Al9 Cu2 in P21/c, monoclinic, under +4.5% shear between [010] and [100] | GGA-PBEsol (remark: doubtful) | strain-induced change in total energy: 3.174 meV/atom
GST124 in R-3m, rhombohedral, +3% biaxial strain parallel to (0001) | r²SCAN (remark: doubtful) | strain-induced change in total energy: 9.679 meV/atom
C14 Laves phase TiCr2, -3% biaxial strain parallel to (0001) | PET-OMat-S (machine-learned potential) | strain-induced change in total energy: 21.92 meV/atom | mean biaxial stress (tension positive): -9.259 GPa
Cl6 Li2 Te1 in P-31m, trigonal, +4.5% uniaxial strain parallel to [1-100] | SevenNet-l3i5+D3(BJ) (machine-learned potential) | strain-induced change in total energy: 5.314 meV/atom | uniaxial stress (+ tensile, − compressive): 1.552 GPa
Hg3 S5 Zn2 in I-4m2, tetragonal, +1% uniaxial strain parallel to [001] | GGA-PBEsol | strain-induced change in total energy: 0.262 meV/atom | uniaxial stress (+ tensile, − compressive): 0.371 GPa
Cd4 Hg2 S1 Se1 Te4 in C222, orthorhombic, +1% equibiaxial strain in (001), other strain components zero | GAM | strain-induced change in total energy: 0.760 meV/atom | mean biaxial stress (tension positive): 0.650 GPa
corundum-type vanadium(III) oxide in R-3c, rhombohedral, +0.5% biaxial strain parallel to (11-20) | GGA-PBEsol (remark: doubtful) | strain-induced change in total energy: 0.532 meV/atom | mean biaxial stress (tension positive): 2.082 GPa
Al1 Ca1 In1 Se4 in I-4, tetragonal, +2% biaxial strain parallel to (100) | LDA | strain-induced change in total energy: 3.384 meV/atom | mean biaxial stress (tension positive): 1.006 GPa
alpha-silicon nitride in P31c, trigonal, under +3.6% shear between [0001] and [11-20] | GGA-PBEsol | strain-induced change in total energy: 5.265 meV/atom | shear component of the stress tensor: 4.450 GPa
Mg2 P4 Sr3 in C2/m, monoclinic, +2% biaxial strain parallel to (100) | r²SCAN | strain-induced change in total energy: 6.827 meV/atom | mean biaxial stress (tension positive): 2.205 GPa
C20H12F2N4O4 in C2/c, monoclinic, +1.5% biaxial strain parallel to (100) | rVV10 | strain-induced change in total energy: 0.260 meV/atom | mean biaxial stress (tension positive): 0.321 GPa
C4H12Br6O4Ta2 in P-1, triclinic, -4.5% biaxial strain parallel to (001) | SevenNet-l3i5+D3(BJ) (machine-learned potential) (remark: doubtful: it relaxed to a cell whose proportions differ from the given one's by over 8%) | strain-induced change in total energy: 6.611 meV/atom | mean biaxial stress (tension positive): -1.793 GPa
distrontium iridium tetroxide in P4/mmm, tetragonal, -3% biaxial strain parallel to (100) | MACE-MPA-0 (machine-learned potential) | strain-induced change in total energy: 16.99 meV/atom | mean biaxial stress (tension positive): -5.567 GPa
L12 Pd3Sn in Pm-3m, cubic, -3% biaxial strain parallel to (111) | PET-OMAD-S (machine-learned potential) | strain-induced change in total energy: 28.59 meV/atom | mean biaxial stress (tension positive): -10.56 GPa
Ag1 Au6 Pt1 in I4/mmm, tetragonal, +1.5% biaxial strain parallel to (110) | EAM (force field) | strain-induced change in total energy: 4.007 meV/atom | mean biaxial stress (tension positive): 2.575 GPa
Cs3 Na1 Te4 in Immm, orthorhombic, +0.8% uniaxial strain parallel to [001] | r²SCAN | strain-induced change in total energy: 0.173 meV/atom | uniaxial stress (+ tensile, − compressive): 0.172 GPa
Ga1 Mn1 Ni1 Pd1 in I-4m2, tetragonal, -1% biaxial strain parallel to (001) | PET-OMat-S (machine-learned potential) | strain-induced change in total energy: 1.034 meV/atom | mean biaxial stress (tension positive): -1.262 GPa
Cd1 S6 Zn5 in R3, rhombohedral, +1.5% uniaxial strain parallel to [11-20] | Stillinger-Weber (force field) | strain-induced change in total energy: 1.110 meV/atom | uniaxial stress (+ tensile, − compressive): 1.153 GPa
Ca1 In1 Zn3 in I4mm, tetragonal, -1% biaxial strain parallel to (100) | MACE-MPA-0 (machine-learned potential) | strain-induced change in total energy: 1.046 meV/atom | mean biaxial stress (tension positive): -0.785 GPa
Al4 Ni5 W1 in P4/mmm, tetragonal, -1.5% biaxial strain parallel to (001) | PET-MAD-S 1.6 (machine-learned potential) | strain-induced change in total energy: 2.731 meV/atom | mean biaxial stress (tension positive): -2.408 GPa
Hf2Ge in I4/mcm, +0.8% biaxial strain in the (110) plane | GGA-PBEsol | strain-induced change in total energy: 2.101 meV/atom | mean biaxial stress (tension positive): 2.240 GPa
L10 CoPt in P4/mmm, -1.5% biaxial strain in the (001) plane | HSE03 (remark: doubtful) | strain-induced change in total energy: 3.001 meV/atom
TiAu4 in Pnma, +1.5% biaxial strain in the (001) plane | MACE-MPA-0 (machine-learned potential) | strain-induced change in total energy: 5.136 meV/atom | mean biaxial stress (tension positive): 3.128 GPa
In2Al5As6Sb in R3m, +1.5% uniaxial strain along [1-100] | PET-MAD-S 1.6 (machine-learned potential) | strain-induced change in total energy: 1.494 meV/atom | uniaxial stress (+ tensile, − compressive): 1.274 GPa
Si in Ia-3, +1.2% uniaxial strain along [001] | LDA | strain-induced change in total energy: 1.390 meV/atom | uniaxial stress (+ tensile, − compressive): 2.063 GPa
Dy1 Ni1 Ru1 in Imma, orthorhombic, -1.2% biaxial strain parallel to (100) | PET-OMat-S (machine-learned potential) | strain-induced change in total energy: 2.741 meV/atom | mean biaxial stress (tension positive): -2.245 GPa
Ca8 Co1 in Fm-3m, cubic, -1.5% uniaxial strain parallel to [110] | PET-OMAD-S (machine-learned potential) | strain-induced change in total energy: 0.786 meV/atom | uniaxial stress (+ tensile, − compressive): -0.457 GPa
chalcopyrite zinc tin phosphide in I-42d, tetragonal, +1% biaxial strain parallel to (110) | PET-OMAD-S (machine-learned potential) | strain-induced change in total energy: 1.952 meV/atom | mean biaxial stress (tension positive): 1.388 GPa
I6 Na1 Ta1 in C2/m, monoclinic, -2% biaxial strain parallel to (010) | PET-MAD-S 1.6+D3(BJ) (machine-learned potential) | strain-induced change in total energy: 3.625 meV/atom | mean biaxial stress (tension positive): -0.811 GPa
Cd3 Mg1 Se4 in C2/m, monoclinic, +3% uniaxial strain parallel to [100] | r²SCAN | strain-induced change in total energy: 5.342 meV/atom | uniaxial stress (+ tensile, − compressive): 2.666 GPa
Ni3AgSb2Bi in Cm, -1.5% uniaxial strain along [001] | PET-MAD-S 1.6 (machine-learned potential) | strain-induced change in total energy: 1.325 meV/atom | uniaxial stress (+ tensile, − compressive): -1.552 GPa
rhombohedral perovskite BiAlO3, +2.4% uniaxial strain parallel to [11-20] | PET-MAD-S 1.6 (machine-learned potential) | strain-induced change in total energy: 3.936 meV/atom | uniaxial stress (+ tensile, − compressive): 4.886 GPa